Computed values

Task: estimate the HSE06 result for an N vacancy near the interface of Si3N4 deposited on the polar faces of Al0.25Ga0.75N (1.4 Å into the Al0.25Ga0.75N from interface 1, the metal face, (0001), of Al0.25Ga0.75N against Si3N4) (remark: one site in one model; this method missed its lab check).
Answer: Fermi level position above the Al0.25Ga0.75N VBM where the stable charge state changes between +3 and +1 0.65 eV, Fermi level position above the Al0.25Ga0.75N VBM where the stable charge state changes between +1 and 0 3.26 eV and Fermi level position above the Al0.25Ga0.75N VBM where the stable charge state changes between 0 and -1 3.48 eV

Q: What does r2SCAN give for near-interfacial nitrogen vacancy in the Al2O3/Al0.25Ga0.75N(0001) system (3.5 Å into the Al0.25Ga0.75N from interface 2, the N face, (000-1), of Al0.25Ga0.75N against Al2O3, at a site bonded to 4 Ga) (remark: one site in one model; a metastable level in HSE06; the same calculation in HSE06 missed its lab check)?
A: The Fermi level position above the Al0.25Ga0.75N VBM where the stable charge state changes between +2 and +1 is 0.34 eV, the Fermi level position above the Al0.25Ga0.75N VBM where the stable charge state changes between +1 and 0 is 2.68 eV and the Fermi level position above the Al0.25Ga0.75N VBM where the stable charge state changes between 0 and -1 is 2.74 eV.

Q: What does HISS give for an N vacancy near the interface of SiO2 deposited on the polar faces of Al0.25Ga0.75N (3.9 Å into the Al0.25Ga0.75N from interface 1, the metal face, (0001), of Al0.25Ga0.75N against SiO2, at a site bonded to 2 Al + 2 Ga) (remark: one site in one model; a metastable level in HSE06; includes a wider rearrangement of the stack; the same calculation in HSE06 missed its lab check)?
A: The Fermi level position above the Al0.25Ga0.75N VBM where the stable charge state changes between +2 and +1 is 0.97 eV.